First-principles data

We ran HSE on a N dopant on an O site (NO) in zincite (ZnO) (charge 0, spin 1/2, about Cs symmetry, nucleus: O with 4 Zn at 1.96 to 1.98 Å, 3.27 Å from the atom with the most spin, mean of 2 alike) (remark: its structure isn't quite that of the measured centre) and found that its ¹⁷O Fermi contact term is 1.14 MHz, its b(¹⁷O) in A∥ = a + 2b is -1.16 MHz, its ¹⁷O nuclear quadrupole coupling e²Qq/h is -0.27 MHz, its EFG asymmetry (Vxx − Vyy)/Vzz is 0.79, its local spin population from Voronoi analysis is 0.004 electrons and its PAW-sphere p spin population of the atom is 0.004 electrons.
When interstitial O (O_i) in ordered Hf0.5Zr0.5O2 [Pc] (polar orthorhombic phase, Hf and Zr in alternate (001) planes, charge +1, spin 1/2, about C1 symmetry, nucleus: O with 2 Zr at 2.04 to 2.21 Å and 1 Hf at 2.14 Å, 2.45 Å from the atom with the most spin) is calculated with HSE (remark: this charge is never the stable one), the ¹⁷O Fermi contact term is -4.35 MHz, the b(¹⁷O) in A∥ = a + 2b is -6.55 MHz, the ¹⁷O nuclear quadrupole coupling e²Qq/h is 1.39 MHz, the EFG asymmetry (Vxx − Vyy)/Vzz is 0.81, the local spin population from Voronoi analysis is 0.036 electrons and the PAW-sphere s spin population of the atom is 0.001 electrons.
When a P dopant on a Si site (PSi) in HfSiO4 [I41/amd] (charge -2, spin 1/2, about C1 symmetry, nucleus: O with 1 P at 1.80 Å and 2 Hf at 2.03 to 2.08 Å, 1.8 Å from the atom with the most spin) is calculated with PBEsol on HSE06 geometries (remark: this charge is never the stable one), the ¹⁷O Fermi contact term is -105 MHz, the b(¹⁷O) in A∥ = a + 2b is -16.7 MHz and the local spin population from Voronoi analysis is 0.118 electrons.
We ran HSE on interstitial C (C_i) in monoclinic HfO2 (charge +3, spin 1/2, about C1 symmetry, nucleus: O with 4 Hf at 2.10 to 2.26 Å, 3.01 Å from the atom with the most spin) (remark: this charge is never the stable one) and found that its ¹⁷O Fermi contact term is -5.24 MHz, its b(¹⁷O) in A∥ = a + 2b is -2.81 MHz, its ¹⁷O nuclear quadrupole coupling e²Qq/h is -0.73 MHz, its EFG asymmetry (Vxx − Vyy)/Vzz is 0.47, its local spin population from Voronoi analysis is 0.018 electrons and its PAW-sphere s spin population of the atom is 0.001 electrons.
We ran r²SCAN on HSE06 geometries on an Al dopant on a Ti site (AlTi) in anatase (TiO2) (charge +1, spin 1, about Cs symmetry, nucleus: O with 3 Ti at 1.91 to 2.00 Å, 2.73 Å from the atom with the most spin, mean of 2 alike) (remark: a lower, rearranged state exists; in a test radical the isotropic part was over 25% off the all-electron value) and found that its ¹⁷O Fermi contact term is -5.03 MHz and its b(¹⁷O) in A∥ = a + 2b is -3.61 MHz.
We ran HSE on the Si-O pair (Si_Ga–O_i) in InGaZnO4 [P2/m] (Ga and Zn ordered in rows, charge 0, spin 1/2, about C1 symmetry, nucleus: O with 1 Si at 1.70 Å and 1 Zn at 1.93 Å, part of the defect and with the most spin) (remark: this charge is never the stable one) and found that its ¹⁷O Fermi contact term is -51.2 MHz, its b(¹⁷O) in A∥ = a + 2b is -87.2 MHz, its ¹⁷O nuclear quadrupole coupling e²Qq/h is -7.88 MHz, its EFG asymmetry (Vxx − Vyy)/Vzz is 0.81, its local spin population from Voronoi analysis is 0.519 electrons and its PAW-sphere s spin population of the atom is 0.010 electrons.
When a Ga dopant on an Al site (GaAl) in α-Al2O3 (charge -1, spin 1/2, about C3 symmetry, nucleus: O with 4 Al at 1.82 to 2.03 Å, 4.2 Å from the atom with the most spin, mean of 3 alike) is calculated with DD-PBE0 on HSE06 geometries (remark: this charge is never the stable one), the ¹⁷O Fermi contact term is -9.02 MHz, the b(¹⁷O) in A∥ = a + 2b is -0.65 MHz and the local spin population from Voronoi analysis is 0.005 electrons.
We ran DD-PBE0 on HSE06 geometries on interstitial B in alpha-quartz SiO2 [P3221] (charge +2, spin 1/2, about C1 symmetry, nucleus: O with 1 B at 1.48 Å and 2 Si at 1.77 to 1.79 Å, 1.48 Å from the atom with the most spin) (remark: this charge is never the stable one) and found that its ¹⁷O Fermi contact term is -62.6 MHz, its b(¹⁷O) in A∥ = a + 2b is -4.72 MHz, its ¹⁷O nuclear quadrupole coupling e²Qq/h is 6.75 MHz and its local spin population from Voronoi analysis is 0.036 electrons.
We ran PBEsol on HSE06 geometries on a vacancy of Sr next to interstitial H in tetragonal SrTiO3 [I4/mcm] (charge 0, spin 1/2, about C1 symmetry, nucleus: O with 2 Ti at 2.06 to 2.09 Å and 2 Sr at 2.69 to 2.78 Å, with the most spin) (remark: this charge is never the stable one; some of the distortion may be the host's own) and found that its ¹⁷O Fermi contact term is -17.4 MHz, its b(¹⁷O) in A∥ = a + 2b is -69.2 MHz, its ¹⁷O nuclear quadrupole coupling e²Qq/h is -6.99 MHz and its local spin population from Voronoi analysis is 0.479 electrons.
We ran PBEsol on HSE06 geometries on a La dopant on a Zr site (LaZr) in monoclinic ZrO2 (charge 0, spin 1/2, about C1 symmetry, nucleus: O with 1 O at 2.10 Å and 4 Zr at 2.21 to 2.47 Å, 2.1 Å from the atom with the most spin) (remark: a lower, rearranged state exists) and found that its ¹⁷O Fermi contact term is -51.3 MHz, its b(¹⁷O) in A∥ = a + 2b is -62.0 MHz, its ¹⁷O nuclear quadrupole coupling e²Qq/h is -5.81 MHz and its local spin population from Voronoi analysis is 0.398 electrons.
We ran DD-PBE0 on HSE06 geometries on a La monovacancy (VLa) in A-La2O3 (charge 0, spin 1/2, about C1 symmetry, nucleus: O with 1 O at 1.33 Å and 2 La at 2.63 to 2.84 Å, part of the defect and with the most spin) (remark: a lower, rearranged state exists; the state is in doubt) and found that its ¹⁷O Fermi contact term is -39.7 MHz, its b(¹⁷O) in A∥ = a + 2b is -97.0 MHz, its ¹⁷O nuclear quadrupole coupling e²Qq/h is 16.9 MHz and its local spin population from Voronoi analysis is 0.566 electrons.
When Ge on Si's site next to O on N's site in beta-Si3N4 [P63/m] (charge 0, spin 1/2, on the N site with 3 Si at a mean 1.73 Å, about Cs symmetry, nucleus: O with 2 Si at 1.64 Å, part of the defect, 3.21 Å from the atom with the most spin) is calculated with PBEsol on HSE06 geometries (remark: this charge is never the stable one), the ¹⁷O Fermi contact term is 0.28 MHz, the b(¹⁷O) in A∥ = a + 2b is -0.12 MHz, the ¹⁷O nuclear quadrupole coupling e²Qq/h is -5.33 MHz and the local spin population from Voronoi analysis is 0.000 electrons.
We ran PBEsol on HSE06 geometries on interstitial O (O_i) in cubic Y2O3 [Ia-3] (charge +1, spin 1/2, about C1 symmetry, nucleus: O with 4 Y at 2.25 to 2.32 Å, 2.75 Å from the atom with the most spin) and found that its ¹⁷O Fermi contact term is -1.49 MHz, its b(¹⁷O) in A∥ = a + 2b is -6.60 MHz, its ¹⁷O nuclear quadrupole coupling e²Qq/h is -0.98 MHz and its local spin population from Voronoi analysis is 0.042 electrons.
We ran DD-PBE0 on HSE06 geometries on the Si-O pair (Si_In–O_i) in bixbyite In2O3 [Ia-3] (charge 0, spin 1/2, on the In site with 6 O at a mean 2.19 Å, about C1 symmetry, nucleus: O with 1 Si at 1.62 Å and 1 In at 2.47 Å, part of the defect, 2.09 Å from the atom with the most spin) (remark: this charge is never the stable one) and found that its ¹⁷O Fermi contact term is -132 MHz, its b(¹⁷O) in A∥ = a + 2b is -46.6 MHz and its local spin population from Voronoi analysis is 0.279 electrons.
When the C-O pair (C_i–O_i) in 4H-SiC (4H polytype, charge -1, spin 1/2, about Cs symmetry, nucleus: O with 1 C at 1.42 Å and 3 Si at 1.93 to 1.94 Å, part of the defect, 2.22 Å from the atom with the most spin) is calculated with HSE, the ¹⁷O Fermi contact term is 1.94 MHz, the b(¹⁷O) in A∥ = a + 2b is -0.98 MHz, the ¹⁷O nuclear quadrupole coupling e²Qq/h is -8.40 MHz, the EFG asymmetry (Vxx − Vyy)/Vzz is 0.10, the local spin population from Voronoi analysis is 0.004 electrons and the PAW-sphere p spin population of the atom is 0.002 electrons.
We ran PBEsol on HSE06 geometries on a Cu dopant on a Si site (CuSi) in Si2N2O [Cmc21] (charge -2, spin 1/2, about C1 symmetry, nucleus: O with 1 Si at 1.57 Å and 1 Cu at 1.85 Å, 1.85 Å from the atom with the most spin) and found that its ¹⁷O Fermi contact term is -29.3 MHz, its b(¹⁷O) in A∥ = a + 2b is -14.3 MHz, its ¹⁷O nuclear quadrupole coupling e²Qq/h is -3.00 MHz and its local spin population from Voronoi analysis is 0.087 electrons.
We ran PBEsol on HSE06 geometries on interstitial H next to interstitial H in MgO [Fm-3m] (charge +1, spin 1/2, about D2h symmetry, nucleus: O with 1 H at 1.11 Å and 4 Mg at 2.02 to 2.14 Å, with the most spin, mean of 2 alike) (remark: this charge is never the stable one) and found that its ¹⁷O Fermi contact term is -179 MHz, its b(¹⁷O) in A∥ = a + 2b is -35.4 MHz, its ¹⁷O nuclear quadrupole coupling e²Qq/h is -4.98 MHz and its local spin population from Voronoi analysis is 0.205 electrons.
We ran DD-PBE0 on HSE06 geometries on the O-O pair (O_i–O_i) in beta-Ga2O3 [C2/m] (charge +1, spin 1/2, about C1 symmetry, nucleus: O with 1 O at 1.43 Å and 1 Ga at 1.86 Å, part of the defect, 2.53 Å from the atom with the most spin) (remark: this charge is never the stable one) and found that its ¹⁷O Fermi contact term is -0.29 MHz, its b(¹⁷O) in A∥ = a + 2b is -1.57 MHz, its ¹⁷O nuclear quadrupole coupling e²Qq/h is -19.8 MHz and its local spin population from Voronoi analysis is 0.005 electrons.
When a germanium–oxygen divacancy (VGe–VO) in argutite (GeO2) (charge -1, spin 1/2, about Cs symmetry, nucleus: O with 3 Ge at 1.87 to 1.92 Å, 2.65 Å from the atom with the most spin, mean of 2 alike) is calculated with DD-PBE0 on HSE06 geometries, the ¹⁷O Fermi contact term is -3.95 MHz, the b(¹⁷O) in A∥ = a + 2b is -3.66 MHz, the ¹⁷O nuclear quadrupole coupling e²Qq/h is 7.64 MHz and the local spin population from Voronoi analysis is 0.017 electrons.